## amorphous indium gallium zinc oxide with an atomic ratio of In:Ga:Zn = 2:1:1, In atom (bonded to 4 O; 3.02 Å from the defect) at interstitial H (charge +1; as a hydroxyl; nearest metals Zn at 2.6 Å, In at 2.7 Å, In at 3.0 Å, In at 3.0 Å and In at 3.0 Å)
HSE06 on r²SCAN geometries results
remark: such values missed their lab check, which had only other elements; a learned potential made the glass; includes a lasting rearrangement of the glass
C_Q (e²qQ/h) of ¹¹⁵In: 264 MHz

## indium gallium oxide (amorphous, 2 In per 1 Ga), In atom (neighbours O at 2.08, 2.16, 2.20 and 2.29 Å; H at 1.73 Å; nearest metal In at 3.26 Å; 1.73 Å from the defect) at two interstitial H from a split H2 (charge 0; as one H on metal and a hydroxyl; the metals nearest to either H are In at 1.7 Å, Ga at 2.5 Å, In at 2.7 Å, In at 2.8 Å and In at 3.0 Å)
r²SCAN results
remark: such values missed their lab check, which had only other elements; a learned potential made the glass
C_Q (e²qQ/h) of ¹¹⁵In: -456 MHz
quadrupolar asymmetry parameter η<sub>Q</sub>: 0.34

## amorphous In-Ga-Zn oxide (In:Ga:Zn = 2:1:2), In atom (bonded to 6 O at 2.10 to 2.33 Å), defect-free, quenched sample 7
r²SCAN results
remark: such values missed their lab check, which had only other elements; a learned potential made the glass
C_Q (e²qQ/h) of ¹¹⁵In: -218 MHz
quadrupolar asymmetry parameter η<sub>Q</sub>: 0.31

## amorphous In-Zn oxide (In:Zn = 2:1), In atom (bonded to 4 O and 1 H; to 4 O without the defect; 1.95 Å from the defect) at an O vacancy holding one H (charge -1; as H on metal; the missing O was bonded to 3 In; nearest metals In at 1.7 Å, In at 1.9 Å, In at 2.2 Å, In at 3.3 Å and In at 3.7 Å)
LAK on r²SCAN geometries results
remark: such values missed their lab check, which had only other elements; a learned potential made the glass; it may ionize in a larger cell; metals trap two of the electrons, and in HSE06 such forms are almost never as stable as charge +1
C_Q (e²qQ/h) of ¹¹⁵In: -247 MHz